Calculated properties

| Formula | Symmetry | Case | Functional | Result |
|---|---|---|---|---|
| Cu2 Hf3 Se8 Tl2 | C2/m | - | Boltzmann equation in r²SCAN+rVV10 | isotropic average of the lattice thermal conductivity tensor at 300 K (Boltzmann transport, r2SCAN meta-GGA) 1.18 W/m-K |
| As1 O3 Th2 | C2/m | temperature: 300 | Boltzmann equation in r²SCAN | isotropic average of the lattice thermal conductivity tensor at 300 K (Boltzmann transport, r2SCAN meta-GGA) 6.53 W/m-K |
| Zn2Ga2Te5 | Imm2 | temperature: 300, grain: 50 | Boltzmann equation in r²SCAN | isotropic average of the lattice thermal conductivity tensor at 300 K (Boltzmann transport, r2SCAN meta-GGA) 4.42 W/m-K; κL (r2SCAN, T = 300 K, grain size 50 nm) 2.3 W/m-K |
| Hg1 K4 P2 | R-3m | temperature: 300 | Boltzmann equation in r²SCAN+rVV10 | isotropic average of the lattice thermal conductivity tensor at 300 K (Boltzmann transport, r2SCAN meta-GGA) 1.47 W/m-K |